Computed values

Q: What does r2SCAN give for BaSnF6 (Fm-3m) (remark: has imaginary modes)?
A: The largest phonon frequency in the Brillouin zone is 610 cm⁻¹ and the frequency of the uppermost LO branch as q → 0 is 607 cm⁻¹.

Task: estimate the r2SCAN+rVV10 result for BaLaCuSe2S (Cmcm).
Answer: largest phonon frequency in the Brillouin zone 306 cm⁻¹, ⟨ωph⟩ 131 cm⁻¹, first-moment Debye temperature 252 K, maximum phonon gap width Δω_max 27 cm⁻¹, zero-point vibrational energy 24.4 meV per atom and constant-volume specific heat (Cv, 298 K) 0.271 J/(g K)